* YGe3 (Cmcm), under an applied pressure of 2 GPa: HISS computed bandgap energy 0.0 eV
* AgCo4 (I4/m): DFT (PBEsol) computed bandgap energy 0.0 eV
* MgCd2Zn3S6 (P3m1), -1% equibiaxial strain in (11-20): SCAN0 computed bandgap energy 3.5 eV
* TlHBr2 (I4/mcm), +1.5% shear strain between [110] and [001]: HSE06 hybrid DFT computed bandgap energy 3.5 eV
* Mg2YbWO6 (R3): HSE06 hybrid DFT (remark: 4f levels left out) computed bandgap energy 4.9 eV
* L12 PdCu3 (Pm-3m), uniaxial strain ∥ [111]: -1%: LDA (VWN) computed bandgap energy 0.0 eV [experimental value: unstrained PdCu3 (Fm-3m): band gap 0 eV (a metal, no gap)]
* In2Al6Sb5As3 (P3m1): HSE06 hybrid DFT computed bandgap energy 0.3 eV
* TaCo2 (Fd-3m), antiferromagnetic order between adjacent (001) planes: OFR2 computed bandgap energy 0.0 eV
* C6F4I2 (P2_1/c), -2% equibiaxial strain in (001): DFT-LDA computed bandgap energy 3.1 eV
* SrB2PbO6 (R-3): r2SCAN+D3(BJ) computed bandgap energy 2.6 eV
* Zr10CrW (P-1), -1.6% equibiaxial strain in (001): HSE06 hybrid DFT computed bandgap energy 0.0 eV
* CaHf2Pt3 (P4/mmm): HSE06 hybrid DFT computed bandgap energy 0.0 eV
* K3AgH4 (Imm2): N12-SX computed bandgap energy 2.9 eV
* MgSn3 (Pm-3m): r2SCAN meta-GGA computed bandgap energy 0.0 eV
* phenanthrene (C14H10), under an applied pressure of 1.5 GPa: rVV10 computed bandgap energy 2.6 eV
* Pd2PtZn2O8 (C2/m): DFT (PBEsol) computed bandgap energy 0.9 eV
* MnPdP (P-62m), 120° spin configuration: HSE06 hybrid DFT computed bandgap energy 0.0 eV
* Nb3Au2 (I4/mmm), under uniaxial strain of +3% in the [001] direction, other dimensions fixed: r2SCAN meta-GGA computed bandgap energy 0.0 eV
* AlIn2Se3 (P1), under uniaxial strain of +3.6% in the [010] direction, other dimensions fixed: rev-vdW-DF2 computed bandgap energy 0.4 eV
* Cu2HgSnTe4 (I-42m), +1.5% biaxial strain in the (100) plane: PBE0 computed bandgap energy 0.8 eV
* Hf2ZrTiO8 (P-42m), +1% (001) biaxial strain, out-of-plane dimension fixed: r2SCAN meta-GGA computed bandgap energy 3.8 eV
* Sr2MoO5 (I4mm), on the lattice of Ba2MoO5: HSE06 hybrid DFT computed bandgap energy 4.8 eV
* AgIn2AsSe2 (I-4m2): HSE06 hybrid DFT computed bandgap energy 0.6 eV
* Li5AgO4 (C2/m): DFT (PBEsol) computed bandgap energy 1.4 eV